r²SCAN run on GeS2 (space group P42/mnm) finished: unit-cell edge length a = 5.938 Å, c-axis length = 3.432 Å, crystallographic density D_x = 3.753 g/cc, ⟨d_NN⟩ = 2.325 Å, mean interatomic distance between germanium and its 6 nearest neighbouring atoms = 2.427 Å [experiment: GeS2 (phase not stated): density 2.94 g/cm³ (287 K)]
r²SCAN run on rhombohedral Mo2Si3C5 (space group R3m), -1.5% axial strain in the [0001] direction finished: strain averaged over the two transverse directions = 0.316 %
HSE06+D3(BJ) run on monoclinic NbPtSe4 (space group P2/m) finished: E_form = -0.52 eV atom⁻¹
PBEsol run on coesite (silicon dioxide), (100) in-plane biaxial strain of +2.4% finished: lowest q = 0 optical phonon frequency ν_opt (minus sign if imaginary) = 63.61 cm-1, direction-averaged optical dielectric constant = 2.648, n_avg (long-wavelength limit, mean over directions) = 1.627 [experiment: unstrained SiO2 (amorphous): electronic permittivity 2.25; unstrained SiO2 (moganite, C2/c): refractive index 1.52 (at 589 nm, mean index)]